## FeNiSi4 in P4/mmm
DFT (r2SCAN) results
average volume per atom: 12.7 A^3/atom

## Bi6Al5IrW6O36 in P321
DFT (r2SCAN) results
formation energy: -2.20 eV atom⁻¹

## monoclinic CaVO$_5$P in No. 15
r2SCAN+U results
remark: the magnetic order is undecided
maximum on-site magnetic moment: 1.48 μ_B
saturation magnetization: 0.00 T
energy of the lowest non-ferromagnetic order relative to the ferromagnetic state: 0.0 meV per magnetic atom

## monoclinic ordered TiGe$_{0.75}$Si$_{0.25}$ in No. 11, (100) slab
DFT (r2SCAN) results
surface energy per unit area: 1.49 J/m^2

## HfPd5Bi2 in I4/mmm, (001) surface, sites: 2
RPA, on RPBE's structures results
CO adsorption energy (RPA): -0.05 eV

## cubic Th$_2$Rh$_2$O$_7$ in No. 227
r2SCAN+U results
average volume per atom: 13.0 A^3/atom

## trigonal Sn$_6$Au$_5$CuLi$_{11}$Na in No. 156
r2SCAN+rVV10 results
formation energy: -0.47 eV atom⁻¹

## orthorhombic Pt$_2$Ta in No. 63, (150) slab
DFT (r2SCAN) results
work function φ: 4.59 eV